Calculated properties

NiTeS (P3m1, #156), 2D sheet, 1 layer thick; HSE06+D3(BJ); calculated E_g 0.00 eV
ordered Zr0.5Ti0.5TaSnTe6 (P1, #1); HSE06; calculated E_g 0.00 eV